Simulation summary

Task: estimate the rev-vdW-DF2 result for NO adsorbed on Si-terminated ZrSi2(021) (axes c < a < b) (remark: the surface itself rearranges).
Answer: ΔZPE of adsorption 0.04 eV, Bader charge on the adsorbate (net) -2.16 e, ΔΦ upon adsorption (1 adsorbate per 0.92 nm²) -0.14 eV and top harmonic vibrational frequency of the adsorbed species 633 1/cm

Q: What does transition-state theory on r2SCAN+rVV10 give for one Xe atom in a-SiN:H with 20 at.% H (Si₄₄N₆₂H₂₆ model) (passing through the bottleneck of one cell (ring of 7 Si and 7 N), centred 1.38 Å from the nearest atom of the undeformed glass, tightest contact Xe to H at 2.28 Å) (remark: not checked against measurements; the glass is a bond-switching model; bonds of the glass change; uncertain by an order of magnitude or more; a real film may be far more permeable)?
A: The decimal logarithm of the permeability P (mol m⁻¹ s⁻¹ Pa⁻¹) of that simulation cell in the dilute-gas limit at 25 °C is -122.2, the decimal logarithm of the permeability P (mol m⁻¹ s⁻¹ Pa⁻¹) of that simulation cell in the dilute-gas limit at 200 °C is -82.4 and the decimal logarithm of the permeability P (mol m⁻¹ s⁻¹ Pa⁻¹) of that simulation cell in the dilute-gas limit at 400 °C is -62.2.

Task: estimate the HSE result for an interstitial O atom in beta-trisilicon tetranitride (charge -1, spin 1/2, about Cs symmetry, nucleus: O with 1 Si at 1.76 Å, part of the defect and with the most spin) (remark: this charge is never the stable one).
Answer: atomic p spin population ρp (PAW sphere) 0.644 electrons

Task: estimate the HISS result for the Sr–H complex (Sr_{Hf}–Hᵢ) in monoclinic hafnium dioxide (spin-polarized, total moment 1 μB at charge state +2 and 0 μB at charge state +1, not the lowest-energy structure but a metastable one at charge state +1) (remark: such values missed their lab check).
Answer: vertical optical emission energy, conduction band to defect, charge +2 before capture 4.20 eV

Task: estimate the B2GP-PLYP-D3(BJ)//ωB97X-D3(BJ) result for the gas-phase dissociative ionization e⁻ + GeCp(OH) → Ge(OH)⁺ + Cp + 2 e⁻ (remark: not checked against measurements).
Answer: thermodynamic threshold (T = 0 K) 9.74 eV

Q: What does r²SCAN give for an O atom (bonded to 2 In and 1 Ga; 2.73 Å from the defect) at an O vacancy holding two H (charge 0; as two H on metals; the missing O was bonded to 2 In and 1 Ga; nearest metals Ga at 1.7 Å, In at 2.0 Å, In at 2.4 Å, Ga at 3.3 Å and Zn at 3.8 Å) in low-density a-InGaZnO₄ model with ρ = 4.75 g·cm⁻³ (remark: such values missed their lab check; a learned potential made the glass)?
A: The NQCC C_Q for ¹⁷O is 5.49 MHz and the quadrupolar asymmetry parameter ηQ is 0.28.

Q: What does r2SCAN ΔSCF on r2SCAN+rVV10 geometries give for a surface O atom (bonded to Si, and to Hf of the adsorbate; 0.3 Å below the adsorbate-free surface's top heavy atom) beside the adsorbed product of the step O-Hf(NEtMe)3* + MeNH2 → O-Hf(NHMe)(NEtMe)2* + HNEtMe (earlier: Hf(NEtMe)4 binds at O-H and loses NEtMe as HNEtMe) on α-cristobalite SiO₂(101) with 4.9 Q³ silanols/nm² (coverage = 0.61/nm2) (remark: its lab check passed, but had no case like this; the product may have lower forms)?
A: The O 1s core-electron binding energy (CEBE) from the adsorbate-free substrate's vacuum level on a scale anchored to one measured line is 536.34 eV, the XPS chemical shift of O 1s from the substrate component is -1.63 eV, the O 1s initial-state shift vs. the substrate line is -0.96 eV and the final-state component of the O 1s CLS (referenced to the substrate line) is -0.67 eV.

Task: estimate the rev-vdW-DF2//r2SCAN+rVV10 result for OH adsorbed on Cl-terminated Si(100)-(2×1) with one Cl per dimer atom (coverage 0.85 per nm², reacted: its O on 2 Si, inserted into a surface bond, and in the surface 1 Si-Si bond opened) (remark: not checked against measurements; electrons probably enter the slab's conduction band, so it's sensitive to the cell and method; other products may be lower).
Answer: reaction energy for chemisorption from the gas, with reaction at the surface (negative = exothermic) -2.95 eV

Q: What does LAK + defect scattering theory give for substitutional S in W (wolfram) in Im3̄m (remark: spin-orbit coupling would change it)?
A: The residual resistivity per atomic percent in the dilute limit is 12.7 μΩ cm per at.%.

Task: estimate the r2SCAN+rVV10 result for anatase-type TiO₂ containing 1 oxygen vacancy and 1 Ti-site Mg for every 12 formula units (most stable arrangement identified, P1 cell fully relaxed at 0 GPa) (remark: not checked against measurements).
Answer: lattice constant along the shortest axis 3.740 angstrom, length of the second-longest cell vector 3.820 angstrom, longest lattice parameter 9.741 angstrom, volume per formula unit 34.80 Å³ and maximum deviation of the atoms from their ideal crystallographic positions 1.23 angstrom

Q: What does r2SCAN ΔSCF on r2SCAN+rVV10 geometries give for an N atom (bonded to 2 C and Si) of intact adsorbed SiH(NMe2)3 on pristine TiN(100) (coverage = 0.86/nm2) (remark: not checked against measurements; the hole is probably overscreened in this small cell)?
A: The N 1s core-level shift relative to N bonded to 2 C and Si in gas-phase SiH(NMe2)3, with the work function of the adsorbate-free surface added is -1.58 eV and the final-state (screening) part of the N 1s shift (relative to N bonded to 2 C and Si in gaseous SiH(NMe2)3, after adding the adsorbate-free surface's work function) is -1.72 eV.

Task: estimate the rev-vdW-DF2//r2SCAN+rVV10 result for the removal of one surface atom as Cu(g) on initially unpassivated copper (111) surface with oxygen adsorbed to an areal density of 9.1 atoms/nm² (0.66 nm^2 surface supercell) (remark: not checked against measurements; a rebuilt layer, which a real surface needn't reach; an upper bound).
Answer: ΔE_removal at the most favorable site found, with any ligands drawn from the surface 3.74 eV

Q: What does r2SCAN+SOC + Boltzmann transport with a constant mean free path give for LiCaGe₂ in Pnma (r2SCAN-relaxed structure, b < a < c) (remark: not checked against measurements)?
A: The transverse orbital magnetoresistance Δρ/ρ at Bλ = 100 T nm (averaged over three axes) is 1.6 %, the transverse orbital magnetoresistance Δρ/ρ at Bλ = 1000 T nm (averaged over three axes) is 40 %, the orbital LMR at B × MFP = 100 T nm (mean of three axes) is 0.18 % and the orbital LMR at B × MFP = 1000 T nm (mean of three axes) is 4.3 %.

Q: What does HSE give for an O vacancy with added F near the interface of SiO2 on the polar faces of GaN (0.7 Å into the amorphous SiO2 from interface 1, the Ga face, (0001), of GaN against SiO2) (remark: one site in one model; one charge is only metastable; this method missed its lab check)?
A: The (0/-1) charge transition level above the VBM of GaN is 3.51 eV.

Task: estimate the RPBE//rev-vdW-DF2 result for the reaction Al(N(CH3)2)2(CH3)* → Al(N(CH3)2)(CH3)* + N(CH3)2* on Al-terminated γ-TiAl(110) (remark: this method puts whole depositions too far uphill).
Answer: reaction energy E_rxn, non-interacting separate adsorbates 0.00 eV

Q: What does r2SCAN+rVV10 give for a (2̄01)-oriented freestanding β-Ga₂O₃ (C2/m) film 8 cation layers thick (hkl relative to a 12.2 Å × 3.0 Å × 5.8 Å cell, unpassivated) (remark: not checked against measurements)?
A: The effective coordination number (ECN) in cation layer 1 from the surface, top and bottom averaged is 4.6, the effective coordination number (ECN) in cation layer 2 from the surface, top and bottom averaged is 4.7, the effective coordination number (ECN) in cation layer 3 from the surface, top and bottom averaged is 4.9 and the effective coordination number (ECN) in cation layer 4 from the surface, top and bottom averaged is 4.9.